First-principles data

* orthorhombic Li2HgSiS2Se2 in Fmm2, No. 42: PBEsol formation energy -0.8 eV per atom
* Ga2SiSe in I-42d: r2SCAN+D3(BJ) (remark: doubtful: it includes the strain energy of another functional's geometry) formation energy -0.3 eV per atom